Computed values

Within GGA-PBEsol, a (110)-cut slab of PbSe (thickness ≈ 9 Å, Ge substituted for the outermost Pb) is found to have a conduction band minimum below the vacuum level of 4.6 eV.
Within optB88-vdW, the (010) face of monoclinic ordered In₀.₂Ga₀.₈P (space group Cm, no. 8) (7.8 Å thick) is found to have a conduction band minimum below the vacuum level of 4.2 eV.